Task: estimate the r2SCAN result for ordered Ba0.75Ca0.25Se (No. 123) (-4.5% axial strain along [110] at fixed cross-section).
Answer: E(ε) − E(0) 24.20 meV/atom and uniaxial tensile stress (negative in compression) -5.516 GPa

Q: What does r2SCAN give for NaSbSe2 (R-3m) (+1.5% biaxial strain in the (11-20) plane, other dimensions held)?
A: The E(ε) − E(0) is 3.272 meV/atom and the average in-plane stress (σxx + σyy)/2 (tensile > 0) is 1.302 GPa.

Task: estimate the vdW-DF-C09 result for Mg2Pb2SnS5 (R3m) (-1.2% uniaxial strain along [0001]).
Answer: E(ε) − E(0) 0.778 meV/atom and uniaxial tensile stress (negative in compression) -0.903 GPa

Task: estimate the PET-MAD-S 1.6 (machine-learned potential) result for SrO2 (No. 63) (+1.5% axial strain in the [001] direction) (remark: doubtful: it relaxed to a cell whose proportions differ from the given one's by over 8%).
Answer: E(ε) − E(0) 1.918 meV/atom and uniaxial tensile stress (negative in compression) 2.350 GPa

Task: estimate the CHGNet 0.3.0 (machine-learned potential) result for GaSc2N3 (No. 164) (+1% (0001) biaxial strain).
Answer: E(ε) − E(0) 1.970 meV/atom and average in-plane stress (σxx + σyy)/2 (tensile > 0) 2.912 GPa

Task: estimate the PET-MAD-S 1.6 (machine-learned potential) result for InGaAsSb (No. 156) (+0.75% (11-20) biaxial strain).
Answer: E(ε) − E(0) 0.987 meV/atom and average in-plane stress (σxx + σyy)/2 (tensile > 0) 0.749 GPa

Q: What does PBEsol give for AlInMgTe4 (No. 82) (+2% axial strain along [100] at fixed cross-section)?
A: The E(ε) − E(0) is 1.524 meV/atom and the uniaxial tensile stress (negative in compression) is 0.730 GPa.

Q: What does PBEsol give for RbCs2AsF6 (No. 225) (-0.8% axial strain in the [110] direction)?
A: The E(ε) − E(0) is 0.079 meV/atom and the uniaxial tensile stress (negative in compression) is -0.151 GPa.

Task: estimate the MACE-MPA-0 (machine-learned potential) result for Mg3BN3 (No. 123) (+3% (001) biaxial strain, out-of-plane dimension fixed).
Answer: E(ε) − E(0) 13.15 meV/atom and average in-plane stress (σxx + σyy)/2 (tensile > 0) 6.189 GPa

Task: estimate the MACE-MPA-0 (machine-learned potential) result for SrSc2O4 (Ama2) (+1% biaxial strain in the (010) plane).
Answer: E(ε) − E(0) 0.990 meV/atom and average in-plane stress (σxx + σyy)/2 (tensile > 0) 0.900 GPa

Q: What does PET-OMAD-S (machine-learned potential) give for ordered Ge0.4Sn0.6 (No. 160) (+1.5% (0001) biaxial strain)?
A: The E(ε) − E(0) is 3.875 meV/atom and the average in-plane stress (σxx + σyy)/2 (tensile > 0) is 1.366 GPa.

Task: estimate the PBEsol result for ordered Ge0.25Si0.75 (No. 59) (+1.5% (001) biaxial strain).
Answer: E(ε) − E(0) 4.482 meV/atom and average in-plane stress (σxx + σyy)/2 (tensile > 0) 2.281 GPa

Q: What does LDA give for hexagonal diamond Si (+4.5% [1-100]/[0001] shear strain)?
A: The E(ε) − E(0) is 5.980 meV/atom and the shear stress is 2.147 GPa.

Task: estimate the PBEsol result for PbLaO2Br (No. 107) (+1% (001) biaxial strain).
Answer: E(ε) − E(0) 1.643 meV/atom and average in-plane stress (σxx + σyy)/2 (tensile > 0) 1.222 GPa

Task: estimate the PBEsol result for half-Heusler PdTiGe (+0.75% (110) biaxial strain).
Answer: E(ε) − E(0) 1.437 meV/atom and average in-plane stress (σxx + σyy)/2 (tensile > 0) 1.802 GPa

Task: estimate the PBEsol result for BiAlGaSb (No. 9) (+1.5% [001]/[010] shear strain).
Answer: E(ε) − E(0) 0.556 meV/atom and shear stress 0.408 GPa